First-principles data

tetragonal Ba2GeO4 (space group I4/mmm) | BEEF-vdW | energy of formation: -2.41 eV per atom
Ga5InP4Sb2 (space group Pmm2) | GGA-PBEsol | energy of formation: -0.24 eV per atom
monoclinic Pt2V2S6TeSe (space group Cm) | vdW-DF (remark: doubtful: it includes the strain energy of another functional's geometry) | energy of formation: -0.56 eV per atom
PtHg5 (space group P-62m) | MACE-MPA-0 (machine-learned potential) (remark: doubtful: it relaxed to a cell whose proportions differ from the given one's by over 8%) | energy of formation: 0.17 eV per atom